Simulation summary

Substitutional Bi on the Si site (Bi_{Si}) (site 1 of 3) in Co₆HfZr₂Si₆ in I4/mmm (doped with 16.7% bismuth) was studied in r²SCAN+rVV10, where its D(E) averaged from about 0.4 eV below to about 0.4 eV above EF equals 0.588 states/eV per atom.
Within DFT-r2SCAN, substitutional N on the O site (N_{O}) in quadruple perovskite LaCr₄Cu₃O₁₂ (sublattice concentration 1/24) (remark: doubtful) is found to have a D(E) averaged from about 0.4 eV below to about 0.4 eV above EF of 0.309 states/eV per atom, a spin polarisation near the Fermi level of 65.53 %, a total magnetic moment per cell of 13 Bohr magnetons and a largest atomic spin magnetic moment of 2.049 Bohr magnetons.
Ge3C2 in I-4m2 was studied in HISS, where its D(E) averaged from about 0.4 eV below to about 0.4 eV above EF equals 0.024 states/eV per atom.
Substitutional Li on the Ni site (Li_{Ni}) in MoNiAl₁₀ in R3̄ (sublattice concentration 1/4) was studied in DFT-HSE06, where its D(E) averaged from about 0.4 eV below to about 0.4 eV above EF equals 0.381 states/eV per atom.